Formula  Symmetry  Method  Remark  Result
Co3 H1 Ti1  No. 221  DFT-r2SCAN  -  real permittivity ε′ at 633 nm 17; absorptive part ε_2 of the complex permittivity for 633 nm light 54
Au1 Cl4 K2  No. 123  r2SCAN+rVV10 shifted to the HSE06 gap  -  optical absorption edge at 10 μm⁻¹ (direct transitions only) 1.79 eV; theoretical maximum power conversion efficiency of a 0.5 μm thick solar cell from direct absorption 10.0 %
Br8 Cr1 Cs1 Sn2  No. 2  r2SCAN+U+rVV10  -  max. atomic-sphere spin moment m_s 2.90 μB
C14 Nb₂Ni₃Si  -  DFT-r2SCAN  metallic, and in good metals electrons carry most of the heat  ratio of bulk modulus to shear modulus 1.87; longitudinal sound velocity 6.76 km s⁻¹; transverse wave speed c_T 3.78 km s⁻¹; average elastic wave velocity v_m 4.21 km s⁻¹; θ_Debye 534 K; amorphous limit of the lattice thermal conductivity 1.4 W/mK
Ca1 O8 P2 Zr1  No. 12  DFT-r2SCAN  -  E_f -3.03 eV atom⁻¹
Cu2 O2 S2 Sr2 Zn1  No. 139  DFT-r2SCAN  -  in-plane (ab) hole effective mass 0.48 m_e
Cl9 Cs3 Cu1 Pb2  No. 164  r2SCAN+rVV10  -  E_f -1.70 eV atom⁻¹
Ni1 Pt3 Y4  No. 25  DFT-r2SCAN  -  free-carrier plasma frequency 4.40 eV; √⟨v_F²⟩ 4.83 ×10⁵ m/s; ρλ 13.2 ×10⁻¹⁶ Ω m²; minimum plasma energy ħω_p 3.07 eV; largest principal plasma frequency 5.26 eV; resistivity–mean free path product along the best axis 9.53 ×10⁻¹⁶ Ω m²
Ag1 Ir1 Mg3  No. 63  DFT-r2SCAN  -  occupation n_5d per Ir atom 8.8; centre of gravity of the occupied Ir 5d states with respect to the Fermi energy -2.15 eV; occupation n_4d per Ag atom 9.9; centre of gravity of the occupied Ag 4d states with respect to the Fermi energy -5.55 eV
Ca1 Cs2 O6 P2  No. 166  DFT-r2SCAN  -  effective mass of electrons 0.85 m_e
Ca1 Cu8 Ni4  No. 139  DFT-r2SCAN  -  reflectivity for light of wavelength 450 nm 56 %; reflectivity for light of wavelength 550 nm 57 %; reflectivity for light of wavelength 633 nm 59 %; reflectivity for light of wavelength 650 nm 60 %
KTl4F12  Im-3  DFT-r2SCAN  -  volume 19.4 Å^3/atom
P1 Sb2 Ti6  No. 189  DFT-r2SCAN  -  E_f -0.78 eV atom⁻¹
Ga1 La2 Pt2  No. 65  DFT-r2SCAN  -  CIELAB lightness 74; CIELAB a* (+ red, − green) 6; CIE 1976 b* coordinate 4; colour coordinate C* (CIELAB) 7
Mg14 Si1 Zn1  No. 38  DFT-r2SCAN  -  unscreened intraband plasma energy 5.11 eV; minimum Drude plasma frequency over polarization directions 5.00 eV; lowest bulk plasmon energy 11.55 eV; localised surface plasmon Q factor (−ε_1/ε_2) for 633 nm light 2.0; solar energy absorption of an opaque layer 14 %; luminous transmittance T_lum for a 10 nm thin film 19 %
Cu2 Mg1 Rh1  No. 119  DFT-r2SCAN  -  volume 13.3 Å^3/atom
p-dichlorobenzene (C₆H₄Cl₂)  No. 14  r2SCAN+rVV10  -  E_f -0.08 eV atom⁻¹
B2 Ba1 F2 O6 Zn3  No. 147  DFT-r2SCAN  -  E_f -2.54 eV atom⁻¹
Ce2NpO6  P-3m1  r2SCAN+U  -  magnetic moment 0.33 μB/atom
Sc5Ga2As2  Cmce  DFT-r2SCAN  -  saturation magnetic polarisation J_s 0.057 T; spin polarization ratio at the Fermi level 50 %
Mg1 Pd9 Te2  No. 123  DFT-r2SCAN  -  Im ε_inter at ħω = 0.5 eV 70; Im ε_inter at ħω = 0.75 eV 57; Im ε_inter at ħω = 1 eV 35; Im ε_inter at ħω = 1.25 eV 32; Im ε_inter at ħω = 1.5 eV 34; Im ε_inter at ħω = 2 eV 30
Bi3 La1 Rh2  No. 26  DFT-r2SCAN  -  shortest Rh–Bi bond length 2.76 angstrom; shortest La–Rh bond length 2.78 angstrom
Nb3 S6 Si1  No. 182  DFT-r2SCAN  -  shortest Si–S bond length 2.45 angstrom; shortest Nb–S bond length 2.47 angstrom
Bi2 Ge1 O5  No. 8  DFT-r2SCAN  -  second-order elastic constant C11 91.7 GPa; second-order elastic constant C12 48.5 GPa; second-order elastic constant C13 39.0 GPa; second-order elastic constant C22 109 GPa; second-order elastic constant C23 36.0 GPa; second-order elastic constant C33 57.9 GPa
Al3 Ge2 Rh1 Sc3  No. 189  DFT-r2SCAN  -  resistivity–mean free path product along the worst axis 32.0 ×10⁻¹⁶ Ω m²
ordered Na₁.₅Li₀.₅ZrSe₃  No. 12  r2SCAN + spin-orbit coupling  -  valence-band spin splitting 0.00 meV; spin-splitting parameter α of the valence band 0.00 eV Å; conduction-band spin splitting 0.00 meV; conduction-band spin-splitting constant α 0.00 eV Å
Ni2HfSb  P63/mmc  DFT-r2SCAN  -  unscreened intraband plasma energy 3.37 eV; minimum Drude plasma frequency over polarization directions 2.07 eV; lowest bulk plasmon energy 15.25 eV; solar energy absorption of an opaque layer 51 %; luminous transmittance T_lum for a 10 nm thin film 25 %; spectral extent of optical hyperbolicity 0.00 eV
ordered Cs₀.₅Rb₁.₅KBi  No. 156  r2SCAN+rVV10  -  effective mass of electrons 0.14 m_e
Co3 Si2 Sr1  No. 191  DFT-r2SCAN  -  unscreened intraband plasma energy 4.12 eV; minimum Drude plasma frequency over polarization directions 2.30 eV; lowest bulk plasmon energy 16.22 eV; localised surface plasmon Q factor (−ε_1/ε_2) for 633 nm light 0.19; solar energy absorption of an opaque layer 44 %; luminous transmittance T_lum for a 10 nm thin film 38 %
CuMn₂O₄ (copper manganite)  No. 74  DFT-HSE06  -  calculated direct gap E_g^dir 0.54 eV
Co6 Mo1 V1  No. 123  DFT-r2SCAN  -  real permittivity ε′ at 633 nm -4.2; absorptive part ε_2 of the complex permittivity for 633 nm light 52
C₁₄H₁₈Cl₃NO₂S  No. 4  r2SCAN+rVV10  -  volume 10.5 Å^3/atom